At the HSE06 level, K₃CeTh₂Se₆ [C2/m, monoclinic] shows a computed band gap of 0.0 eV.